First-principles data

Crystal & System & Method & Remark & Result \\
\hline
F-decorated As vacancy near the Al₂O₃ interface on the Ga-terminated GaAs(001) surface & 1.7 Å below interface 1 on the GaAs side, top Al₂O₃/cation-terminated GaAs(001) interface & HISS & one site in one model; the defect moves or rebonds away from this site; includes a wider rearrangement of the stack; its depth differs with its charge; not checked against measurements & binding energy (positive if bound) relative to a free F atom (charge 0 before and after) 5.49 eV; binding energy (positive if bound) relative to a free F atom (charge -2 before and after) 5.55 eV; binding energy (positive if bound) relative to a free F atom (Fermi level at the CBM of GaAs) 4.60 eV \\
O-deficient site (V_O) with added F close to the a-HfO₂/a-SiO₂ interface & 2.0 Å deep in a-HfO₂, measured from interface 1 & HSE06 & one site in one model; a nearby site is lower; a lower state of another sort isn't counted; not checked against measurements & binding energy (positive if bound) relative to a free F atom (charge +1 before and after) 7.04 eV \\